{"compound": "Sn at the coincidence interface of Ru(0001) with Ta-terminated WC-type TaN(0001)", "system": "one solute atom per 1.01 nm², matched at 16:13 surface cells, rotated by 13.9°, TaN strained by 2.2% and 2.2%", "method": "RPBE", "remark": "not checked against measurements; an idealized interface, with no sites tried inside the TaN", "lowest segregation energy, referenced to a substitutional site in bulk Ru (negative values favour segregation) [eV]": -0.42}
{"compound": "an SnS-type monolayer of Pb2SSe (Pb and S above, Pb and Se below)", "system": "in a form with no polar shift, on its own relaxed lattice", "method": "GGA-PBEsol", "remark": "not checked against measurements; it has no polar well", "energy measured from that of the polar phase [meV per 4-atom cell]": 0.00}